DFT results

Formula; Case; Functional; Remark; Result
CH3CH(CH3)OH* → CH3CH(CH3)O* + H* on Cp-precovered Ru(0001) (1.9 Cp/nm²); 1.59 nm² cell; rev-vdW-DF2; "this method missed its lab check on clean surfaces' barriers; any barrier to entering the layer is left out"; energy of the transition state relative to the gas-phase reactant -0.15 eV
MoO2Br2* → MoOBr2* + O* on Mo(321) precovered with 7.2 CH3/nm²; 1.11 nm² cell; RPBE//rev-vdW-DF2; "the barrier may be too high, as the path starts above the reactants' lowest state; the layer rearranges into a higher form than its reference, and a lower one may exist; the search may have missed a lower arrangement of the layer"; "energy of the transition state relative to the gas-phase reactant 0.36 eV; energy of the transition state less that on the clean surface, both relative to the gas 4.55 eV"
H abstraction from adsorbed AlH3(N(CH3)3) to give adsorbed AlH2(N(CH3)3) and adsorbed H on Ir(111) with 6.8 Cl nm⁻² preadsorbed; 1.03 nm² cell; r2SCAN+rVV10//rev-vdW-DF2; "the same calculation in rev-vdW-DF2 missed its lab check on clean surfaces' barriers; the saddle has no imaginary mode on a rigid slab"; energy of the transition state relative to the gas-phase reactant -5.23 eV
reaction Rh(acac)(cod)* → Rh(CH3C(O)CHC(CH2)O)(cod)* + H* on Rh(111) precovered with 7.6 O per nm²; 1.57 nm² cell, acac: acetylacetonate, cod: 1,5-cyclooctadiene; rev-vdW-DF2; "this method missed its lab check on clean surfaces' barriers; the layer has a lower arrangement that the search missed; the layer rearranges into a higher form than its reference, and a lower one may exist; the search may have missed a lower arrangement of the layer; any barrier to entering the layer is left out"; energy of the transition state relative to the gas-phase reactant -0.86 eV
decomposition of Ni(CH2CHCH2)2* to Ni(CH2CHCH2)(CH2CHCH)* + H* on Al/Ni-terminated NiAl(110) preloaded with 10.7 H/nm²; 0.94 nm² cell; RPBE//rev-vdW-DF2; the layer rearranges into a higher form than its reference, and a lower one may exist; "energy of the transition state relative to the gas-phase reactant 2.25 eV; energy of the transition state less that on the clean surface, both relative to the gas 0.95 eV"